DFT results

Au3Cd intermetallic (Pm-3m), r²SCAN geometry by r²SCAN + Boltzmann transport with a constant mean free path (remark: not checked against measurements) → transverse ordinary magnetoresistance Δρ/ρ0 (three-axis mean, B × mean free path = 100 T·nm) 2.4 %, transverse ordinary magnetoresistance Δρ/ρ0 (three-axis mean, B × mean free path = 1000 T·nm) 42 %, orbital contribution to the longitudinal magnetoresistance at Bλ = 100 T nm, averaged over x, y and z 1.3 %, orbital contribution to the longitudinal magnetoresistance at Bλ = 1000 T nm, averaged over x, y and z 17 %
gas-phase reaction Si(NMe2)3(OEt) → Si(NMe2)3 + OEt by PBE0-D3(BJ) → d_reactant(Si-O), leaving ligand 1.647 Å, total Wiberg-Mayer bond order to the leaving ligand 0.74, relaxed stretching force constant of the bond being broken 439 N/m, q_Bader(leaving ligand) in the reactant -0.83 e, electronic dissociation energy to frozen fragments 505 kJ/mol
intermediate of the gas-phase reaction Al(CH3)3 + Si(OH)3(Si(OH)3) → Al(Si(OH)3)(CH3)2 + Si(OH)3(CH3), singlet, whose only reacting bonds are the old Si-Si and the new Si-C; second reactant: a molecular model of an oxygen vacancy, which is an Si-Si bond; surface modeled: silica by ωB97X-D3(BJ) → r(Si–C) for the bond made in the reaction 1.88 Å, Mayer bond order (MBO) of the Si–C bond created during the reaction 1.11
Mo substituting for one Ru atom at a depth of 2.1 Å in Ru(0001) by r²SCAN+rVV10 on rescaled rev-vdW-DF2 geometries (remark: the same calculation in rev-vdW-DF2 missed its lab check on pure metals) → E_sub (Mo replacing Ru, solid Mo and Ru as references) -0.62 eV, seg. energy (ref. like site at depth 4.2 Å, negative favors this site) -0.42 eV
InGaZnO4 (R3m) containing 3.1×10²¹ cm⁻³ of Sn_Ga defects (25% of Ga sites), periodically doped crystal, Ga and Zn segregated by layer, neutral dopants, cell held at the pristine r2SCAN size and shape, no spin-orbit interaction by r²SCAN (remark: not checked against measurements; the Fermi level is uncertain) → Fermi level position above the CBM 1.861 eV
the gas-phase dissociation Ir(thd)(CO)2 → Ir(thd)(CO) + CO, thd: 2,2,6,6-tetramethyl-3,5-heptanedionato by r²SCAN-D4//ωB97X-D3(BJ) (remark: not checked against measurements) → 0 K bond dissociation energy 3.22 eV
MeOH adsorbed on amorphous InGaZnO4 with 6.9 OH per nm², 0.86 intact molecules per nm² by RPBE-D3//r²SCAN+rVV10 (remark: not checked against measurements; one small patch, and a learned potential made the glass; the surface is metastable, as it has a lower form; at best metastable, as a reacted form is lower in r2SCAN+rVV10) → E_slab+ads − E_slab − E_ads,free -0.73 eV
monoclinic zirconia, fluorine-on-oxygen substitution (FO), threefold-coordinated O site, +1 charge state, free-carrier scattering neglected, defect concentration 1×10²⁰ cm⁻³, T = 300 K, RTA by r²SCAN + T-matrix and Boltzmann transport (remark: this method missed its lab check on dopants that give free carriers; the defect's scattering is probably a little low; the host's anharmonic force constants fit less well than usual) → phonon frequency at 50% thermal conductivity accumulation 2.8 THz, phonon mean free path Λ corresponding to a normalized cumulative thermal conductivity of 50% 28 nm